Calculated properties

Within ωB97M-V/SMD//B3LYP-D4 with no outer waters, [Cr(C<sub>4</sub>H<sub>3</sub>O<sub>6</sub>)(H<sub>2</sub>O)<sub>3</sub>](aq) (octahedral, quartet, ligand bound by 1 alcohol O and 2 carboxyl O, protonated at alcohol O; ligand, in any protonation state: L-tartrate) is found to have a Wiberg bond order from Cr to the ligand's alcohol O of 0.63, a lowest Wiberg bond order from Cr to the ligand's carboxyl O of 0.43, a highest Wiberg bond order from Cr to the ligand's carboxyl O of 0.45, a lowest Wiberg bond order from Cr to water of 0.24 and a highest Wiberg bond order from Cr to water of 0.28.